DFT results

- ordered W0.5Mo0.5S2 [No. 51]: HSE06+D3 energy relative to the P-6m2 ordering with 0% unlike pairs -3.355 meV per atom
- ordered Hf2Te0.5S0.5 [No. 187], P-6m2 configuration, 50% heteroatomic pairs: HSE (remark: doubtful: it includes the strain energy of another functional's geometry) energy relative to the P-6m2 ordering with 0% unlike pairs 45.34 meV per atom
- ordered W0.5Mo0.5Se2 [No. 6]: Hartree-Fock (remark: doubtful: it includes the strain energy of another functional's geometry) energy relative to the P-6m2 ordering with 0% unlike pairs -4.531 meV per atom
- AgAuCs2S2 [No. 187], P-6m2 configuration, 50% heteroatomic pairs: r²SCAN (remark: doubtful: it includes the strain energy of another functional's geometry) energy relative to the P-6m2 ordering with 0% unlike pairs 2.299 meV per atom
- Cs2PSbZn2 [No. 187], P-6m2 configuration, 50% heteroatomic pairs: r²SCAN energy relative to the P-6m2 ordering with 0% unlike pairs -31.32 meV per atom
- Ba2Cu2BiAs [P-6m2], P-6m2 order with 50% unlike pairs: DFT-LDA (remark: doubtful: it includes the strain energy of another functional's geometry) energy relative to the P-6m2 ordering with 0% unlike pairs -15.20 meV per atom